Simulation summary

Formula; System; Functional; Remark; Result
gallium zinc oxide (amorphous, 1 Ga per 2 Zn); "O atom (bonded to 1 Ga and 2 Zn; 3.89 Å from the defect) at interstitial H (charge -1; as a hydroxyl; nearest metals Zn at 2.5 Å, Ga at 2.5 Å, Zn at 2.6 Å, Ga at 2.7 Å and Zn at 2.8 Å)"; DFT-r2SCAN; "such values missed their lab check; a learned potential made the glass; it may ionize in a larger cell; metals trap two of the electrons, and in HSE06 such forms are almost never as stable as charge +1"; "¹⁷O NMR quadrupolar coupling parameter C_Q 5.66 MHz; quadrupolar asymmetry parameter ηQ 0.36"
the third transition state in the aqueous cleavage of the Si-N bond of Si(NHSiH3)F2-NHSiH3 (a cluster model of silicon nitride) by HF with HCl; "3 further explicit waters, etchant at 1 mol/L, its parts already together, associative path; at this point: Si-O forms"; B3LYP-D4/C-PCM; -; "r(Si–N_leaving) 1.856 Å; absolute value of the imaginary frequency 101 cm⁻¹; length of the forming Si–O bond 2.969 Å; attack angle relative to the bond to the leaving group 65 °"